DFT results

formula, space group, system, functional, remark, result
O-site Cl in amorphous Ga-Zn mixed oxide ([Ga]:[Zn] = 2:1), -, "at an O site originally bonded to Ga at 1.84 Å, Ga at 1.86 Å, Ga at 1.87 Å", DD-PBE0, a learned potential made the glass; not checked against measurements; one site in one model, "energy of reaction of ½Cl2 with the oxygen vacancy of charge 0 to give a filled site of charge +1 (Fermi level at the bottom of the conduction band, negative if energetically favourable) -0.23 eV; energy of reaction of ½Cl2 with the oxygen vacancy of charge +2 to give a filled site of charge +1 (Fermi level at the bottom of the conduction band, negative if energetically favourable) -3.08 eV"
H_i in amorphous InGaZnO4, -, -, HISS, "a learned potential made the glass; not checked against measurements; some of its traps are shallow in r2SCAN, and may ionise in a larger cell", "standard deviation of the ε(+1/-1) transition level across defect sites 0.24 eV; standard deviation of the (+1/-1) charge transition level over sites, after any downhill hop in each charge state 0.23 eV"
Kr + Ir system (two neutral atoms in free space), -, "lowest electronic state found, classical scattering by the repulsive part of the potential, by centre-of-mass energy", scalar-relativistic MP2, "not checked against measurements; less sure, as one determinant describes the pair poorly", momentum-transfer cross section at 100 eV 4.94 Å²; momentum-transfer cross section at 300 eV 3.25 Å²; momentum-transfer cross section at 1000 eV 1.86 Å²; momentum-transfer cross section at 3000 eV 1.02 Å²
the reaction CH3CC* → CH2CC* + H* on Si-terminated PtSi(011) (axes b < a < c), -, -, optB88-vdW//rev-vdW-DF2, not checked against measurements, reaction energy at infinite separation of the adsorbed species -0.24 eV
a-TiO2 slab with 4.1 surface OH per nm², -, "reaction C5H7O2* + H* → Hacac at a full inhibitor layer of acetylacetone (enol) (bound by Hacac + OH* → C5H7O2* + H2O; 2.0 per nm²), 1.46 nm² cell", transition-state theory on rev-vdW-DF2//r2SCAN+rVV10, r2SCAN+rVV10 missed its lab check on layers' densities and losses; a higher saddle may lie on the way; one patch of a glass that a learned potential made, activation energy of the forward reaction from the local Arrhenius slope at 250 °C 0.29 eV; decadic logarithm of the rate constant for the forward step in s⁻¹ at 250 °C 10.2; log10 of the rate constant of the reverse reaction in s⁻¹ at 250 °C 12.4
bond scission of adsorbed CHCHCHCC that gives CHCHCH* and C2* on the Si-terminated (111) surface of CoSi2, -, -, harmonic transition-state theory on r2SCAN+rVV10//rev-vdW-DF2, the same calculation in rev-vdW-DF2 missed its lab check on barriers, log₁₀ of the forward rate constant k_f (s⁻¹) at 200 °C 0.3; log₁₀ of the forward rate constant k_f (s⁻¹) at 300 °C 2.6; log₁₀ of the forward rate constant k_f (s⁻¹) at 400 °C 4.1; base-10 logarithm of the per-site reverse rate constant in s⁻¹ at 300 °C and unit coverages 6.0
Cl + Sn system (two neutral atoms in free space), -, "lowest electronic state found, spin-unrestricted", scalar-relativistic r2SCAN, -, N↑ − N↓ at 0.6 Å separation 1; N↑ − N↓ at 0.7 Å separation 1; N↑ − N↓ at 0.8 Å separation 1; N↑ − N↓ at 0.9 Å separation 1; N↑ − N↓ at 1 Å separation 1; N↑ − N↓ at 1.1 Å separation 1
reactant-side complex on the gas-phase pathway from HfI4 + cyclo[OSiH2OSiH2] to Hf(OSiH2OSiH2I)I3, -, singlet; second reactant: a molecular model of a siloxane ring of two Si; surface modeled: silica, ωB97X-D3(BJ), -, Hf–I distance (bond broken in the reaction) 2.72 Å; MBO of the Hf–I bond that breaks in the reaction 1.00; Si–O distance (bond broken in the reaction) 1.73 Å; MBO of the Si–O bond that breaks in the reaction 0.81; Hf-O bond distance (bond that forms during the reaction) 2.18 Å; Hf-O Mayer bond order (bond formed by the reaction) 0.42
"Ge(100)-(2×1) with 0.5 ML OH and 0.5 ML H (one of each on every dimer, OH all on one side of the row)", -, "band of the antisymmetric C-H stretch of CH3 bonded to N (the higher in wavenumber of 2 such; 3 modes per cell) at the reacting site after the step O-H* + Hf(NMe2)4 → O-Hf(NMe2)3* + HNMe2, 1.3 nm² cell", GGA-PBEsol, not checked against measurements; the product may have lower forms, out-of-plane IR intensity per cell 2.8 km/mol
"amorphous mixed oxide of indium, gallium and zinc in the atomic proportions 1:1:4", -, "Zn atom (bonded to 4 O; 3.86 Å from the defect) at interstitial H (charge -1; as a hydroxyl; nearest metals Zn at 2.5 Å, Zn at 2.5 Å, Zn at 2.5 Å, Zn at 2.6 Å and Zn at 3.1 Å)", HSE06 on r2SCAN geometries, "such values missed their lab check; a learned potential made the glass; metals trap two of the electrons, and in HSE06 such forms are almost never as stable as charge +1", zinc-67 quadrupolar coupling C_Q 19.8 MHz
"silanol-terminated SiO2(101) in the α-cristobalite structure, α_OH = 4.9 OH/nm² (single silanols only)", -, "reaction O-Hf(MeCp)2(OMe)* + NH3 → O-Hf(MeCp)2(NH2)* + MeOH (co-reactant's ligand exchange; following O-H* + Hf(MeCp)2Me(OMe) → O-Hf(MeCp)2(OMe)* + CH4; the grafted Hf is bonded to one O of the surface), 1.63 nm² cell", HSE06-D3(BJ)//r2SCAN+rVV10, not checked against measurements, "pre-reaction adsorption energy, negative when bound -0.50 eV; E(separated products) − E(separated reactants) 0.71 eV; E_rxn at the most stable site found (separated products vs. separated reactants) 0.62 eV; energy of the adsorbed products relative to the separated reactants, before desorption 0.10 eV; desorption energy of the volatile product 0.62 eV"
the reaction PF3* → PF2* + F* on Al/Co-terminated CoAl(110), -, -, RPBE//rev-vdW-DF2, -, activation energy from the adsorbed reactant 0.89 eV; apparent activation energy relative to the gas-phase reactant -0.45 eV
one Cr atom on suspended single-layer 1H-MoS2 with one O substituting for S on the upper side, -, -, RPBE on r2SCAN+rVV10 geometries, the same calculation in r2SCAN+rVV10 missed its lab check, depth of the deepest binding site below the free-atom energy (positive if bound) 0.93 eV; relative energy of the deepest site (zero: adatom on pristine sheet) -0.09 eV
"SiBr4 adsorbate on a clean NiSi(010) substrate, space group Pnma (No. 62, standard setting), b shortest", -, "coverage 0.89 per nm², intact", vdW-DF2, "not checked against measurements; the thin slab distorts; the surface is metastable, as it has a lower form; at best metastable, as a reacted form is lower in r2SCAN+rVV10", binding energy to the surface (negative if bound) -0.47 eV
"bare Si(100), with buckled dimers (p(2×2)) versus methylated amorphous SiO2 (a model of SiOCH), with 2.8 Si-CH3 and 1.4 OH per nm²", -, "initial uptake of GeCl4 with no inhibitor, precursor at 10 Pa", transition-state theory on optB88-vdW//r2SCAN+rVV10 (no better than guessing on published processes), "r2SCAN+rVV10 missed its lab check on sticking probabilities; first steps on ideal surfaces, not a film's selectivity; one patch of a glass that a learned potential made; the slab may have a lower form; this approach missed its lab check on selectivity; uptake on bare Si may be too low", log10 uptake rate ratio (bare Si to SiOCH) at 400 °C 7.3; log10 uptake rate ratio (bare Si to SiOCH) at 500 °C 6.5; log10 uptake rate ratio (bare Si to SiOCH) at 600 °C 5.9
hexagonal ScCuSi, P-62m, r2SCAN structure, r²SCAN, -, "ρ₀λ product along a (constant mean free path approximation) 62.1 ×10⁻¹⁶ Ω m²; (ρ₀λ)_c, constant mean free path 27.4 ×10⁻¹⁶ Ω m²; constant-mean-free-path ρλ (harmonic mean over the three principal axes) 43.7 ×10⁻¹⁶ Ω m²"
reaction Co(EtCp)* + O* → Co* + cyclo[C(CH2CH3)(O)CHCHCHCH]* on Co(0001), -, -, harmonic transition-state theory on optB88-vdW//rev-vdW-DF2, "the same calculation in rev-vdW-DF2 missed its lab check on barriers; a lower path, on which other bonds change too, may exist", "log10 k_fwd (s⁻¹ per site, unit coverages) at 200 °C -9.6; log10 k_fwd (s⁻¹ per site, unit coverages) at 300 °C -5.8; log10 k_fwd (s⁻¹ per site, unit coverages) at 400 °C -3.1; base-10 logarithm of the per-site reverse rate constant in s⁻¹ at 300 °C and unit coverages 7.3"
a-Ta2O5 slab with 4.7 surface OH per nm², -, "reaction [C5H7O2]* + Ru(tmm)(CO)3 → [C5H7O2]Ru(tmm)(CO)2* + CO (Ru(tmm)(CO)3 = tricarbonyl(trimethylenemethane)ruthenium) at a full inhibitor layer of acetylacetone (enol) (bound by Hacac + OH* → C5H7O2* + H2O; 3.1 per nm²), less one molecule per cell,, 1.27 nm² cell, gas at 10 Pa", transition-state theory on HSE06-D3(BJ)//r2SCAN+rVV10, not checked against measurements; one patch of a glass that a learned potential made; the slab has a lower form; with estimated vibrations, log10 of the rate constant from the adsorbed state in s⁻¹ at 250 °C -3.9
orthorhombic CoB, Pnma, -, rev-vdW-DF2, not checked against measurements, formation energy per atom -0.40 eV per atom
"amorphous mixed oxide of indium, gallium and zinc in the atomic proportions 4:2:3", -, "O atom (bonded to 2 In, 1 Ga and 1 Zn at 1.92 to 2.38 Å), defect-free, quenched sample 6", LAK on r2SCAN geometries, such values missed their lab check; a learned potential made the glass, C_Q (e²qQ/h) of ¹⁷O 4.06 MHz
zb-GaN:O (12.5% of anion sites) with compensating cation vacancies (4.17% of cation sites), -, "stress-free, Ga46N42O6 cell", DFT-LDA, not checked against measurements, lattice parameter a 4.453 Å
theta-Al2O3, -, "N_{O} center, in its lowest form at each charge", r²SCAN, not checked against measurements, "min eig(P_ij), elastic dipole tensor, q = +1, E_F − E_VBM = 0 (positive for expansion) -8.2 eV; P_2 (principal elastic dipole components ordered P_1 ≤ P_2 ≤ P_3, positive = expansive), q = +1, E_F = E_VBM 6.7 eV; highest principal component of the elastic dipole tensor, P_max (charge state +1, Fermi level at the valence band maximum, positive for expansion of the host) 11.8 eV"
pristine Cu(111), -, "(2,4-dimethylpentadienyl)(ethylcyclopentadienyl)ruthenium adsorbed, 0.88 nm² cell, gas at 10 Pa", transition-state theory on rev-vdW-DF2//r2SCAN+rVV10, this method missed its lab check on desorption; crowded by its periodic images, "log10 θ_mol,eq (fractional, non-reactive) at 250 °C -5.1"
the gas-phase reaction Al(CH3CH(CH3)O)(N(CH3)2)2 → Al(N(CH3)2)2 + CH3CH(CH3)O, -, -, ωB97M-V//PBE0-D3(BJ) in PySCF, not checked against measurements, ΔH_rxn at 298 K 494.5 kJ/mol